formula & symmetry & case & method & result \\
\hline
titanium monosilicide (TiSi) & - & (010)-oriented film, approximately 8 Å thick, with W on the outermost Ti sites & LDA+SOC & density of states within about 0.2 eV of the Fermi energy 0.696 states/eV per atom \\
gallium aluminum arsenide (GaAl2As3) & I-4m2, #119 & (1 0 0) facet, thickness t = 8.0 Å & DFT-HSE06 & calculated minimum vertical band gap 2.317 eV \\